Computed values

O vacancy with added Cl near the SiO₂/Si(001) interface (model 2), 0.8 Å from interface 1 on the Si side
functional: HSE06
remark: one site in one model; the passivant doesn't stay bonded at the defect; not checked against measurements
binding energy relative to an isolated Cl atom with the Fermi level at the Si conduction band minimum (positive = bound): 2.10 eV

germanium dangling bond with three germanium neighbors after chlorine addition, close to the interface of GeO₂ with Ge(001), 1.5 Å from interface 2 on the Ge side
functional: HSE06
remark: one site in one model; the site was built around H, so may be tight; a lower structure may be missing; not checked against measurements
binding energy with respect to atomic Cl (positive = exothermic binding), q = 0 → 0: 2.64 eV
chlorine binding energy referenced to the free atom for a Fermi level at the germanium valence band edge (positive when bound): 2.64 eV
binding energy referenced to a single Cl atom in vacuum (Fermi level midway between the Ge VBM and CBM, positive for exothermic binding): 2.33 eV
binding energy relative to an isolated Cl atom with the Fermi level at the Ge conduction band minimum (positive = bound): 2.00 eV

near-interfacial V_O defect with one Cl atom added, a-HfO₂ on a-SiO₂, 5.5 Å from interface 1 on the amorphous HfO₂ side
functional: r2SCAN
remark: one site in one model; includes a wider rearrangement of the stack; its depth differs with its charge; not checked against measurements
energy released on binding a free Cl atom, with the Fermi level at the conduction-band minimum of amorphous HfO₂: 3.96 eV

regular C-C bond with added Cl near the interface of SiO₂ on the polar faces of 4H-SiC (model 4), 1.1 Å into the 4H-SiC from its (0001) silicon-face interface with SiO₂ (interface 1)
functional: HSE06
remark: one site in one model; the passivant doesn't stay bonded at the defect; its depth differs with its charge; not checked against measurements
binding energy with respect to atomic Cl (positive = exothermic binding), q = -1 → -1: 2.97 eV
Cl binding energy relative to the gas-phase atom (positive when bound, EF midway between the VBM and CBM of 4H-SiC): 0.19 eV
energy gain on capture of a neutral Cl atom from vacuum (Fermi level at the 4H-SiC conduction-band minimum, positive if exothermic): 1.75 eV